| Formula | Space group | Method | Incompressibility [GPa] | lab value |
|---|---|---|---|---|
| Pt4Zn | I4/m | DFT (PBEsol) | 250 | - |
| Ag2HgSnSeS3 | Cm | PET-OMAD-S+D3(BJ) (machine-learned potential) | 48 | - |
| HfZr2MoN4 | P-6m2 | PET-MAD-S 1.6 (machine-learned potential) | 234 | - |
| AgGa2Al5 | Fmmm | DFT (PBEsol) | 78 | - |
| Cd2Ga2O5 | R3m | DFT (PBEsol) | 145 | - |
| CdSnSSe | P-6m2 | rev-vdW-DF2 | 58 | - |
| SrAg2S2 | P-3m1 | hybrid DFT (HSE06) | 57 | - |
| TaCo2B4 | Immm | PET-OMat-S (machine-learned potential) | 293 | - |
| Ca2RhLiN | P4/mmm | hybrid DFT (HSE06) | 67 | - |
| ZrTiS4 | Imma | DFT (r2SCAN) | 49 | - |
| HfZr3N4 | Pmmm | DFT (PBEsol) | 273 | - |
| Cd4S2SeTe | I-42m | Stillinger-Weber (force field) | 54 | - |
| Sn2Si2CGe3 | Amm2 | DFT (PBEsol) | 74 | - |
| Hf3TiCN3 | Pm-3m | DFT (PBEsol) | 274 | - |
| zinc-blende AlP | F-43m | AFQMC | 93 | bulk modulus 95 GPa |
| TaMoPd2 | Cmmm | PET-OMAD-S (machine-learned potential) | 248 | - |
| Sr2PdPtSb2 | Pc | MACE-MPA-0 (machine-learned potential) | 58 | - |
| TaHfMo2P4 | Amm2 | DFT (PBEsol) | 204 | - |
| Lu2NS | P63/mmc | DFT (PBEsol) | 141 | - |
| WNb2VC4 | Pmm2 | SevenNet-l3i5 (machine-learned potential) | 269 | - |
| SrBaNI | P63mc | PET-OMAD-S (machine-learned potential) | 39 | - |
| NiAgAl2 | R3m | DFT (PBEsol) | 117 | - |
| TiTaAgC | R3m | DFT (PBEsol) | 165 | - |
| Ca2AlVO6 | Fm-3m | N12 | 194 | - |
| BaMg2S3 | P-3m1 | DFT (PBEsol) | 63 | - |
| Hf2Ni2Sn | Cmmm | DFT (PBEsol) | 134 | - |
| PdPtBr6 | R-3 | PET-OMat-S (machine-learned potential) | 24 | - |
| LiFeCl6 | P-1 | DFT (PBEsol) | 23 | - |
| KGaPo2 | I4/mcm | DFT (PBEsol) | 19 | - |
| CaMgTl2Br3Cl3 | P1 | DFT (PBEsol) | 26 | - |
| CsSiH2 | C2 | DFT (PBEsol) | 9 | - |
| Ni3Pb | P63/mmc | DFT (PBEsol) | 165 | - |